Calculated properties

formula & space group & case & functional & remark & ⁴⁵Sc isotropic hfc constant [MHz] & axial anisotropic part b of the scandium-45 hyperfine tensor (A∥ = a + 2b) [MHz] \\
\hline
alpha-Al$_2$O$_3$ & R$\bar{3}$c & Sc at the Al position, charge +1, spin 1/2, about C1 symmetry, nucleus: Sc with 6 O at 1.98 to 2.12 Å, part of the defect, 4.29 Å from the atom with the most spin & r2SCAN on HSE06 geometries & transition-metal guests' couplings missed their lab check & 5.01 & 2.48 \\